Calculated properties

formula & symmetry & functional & remark & formation energy referenced to the Fm$\bar{3}$m phases of KF and LiF [meV per atom] \\
\hline
monoclinic K$_2$LiF$_3$ & C2/c, #15 & PET-MAD-S 1.6 (machine-learned potential) & doubtful: the cell and its end members may not have kept one structure & 118.3 \\